r2SCAN run on trigonal intermetallic Ba3Pd4Zn2In2 (P-3m1) finished: interband part of Im ε(ω) at a photon energy of 3 eV = 7.9, interband part of Im ε(ω) at a photon energy of 5 eV = 2.5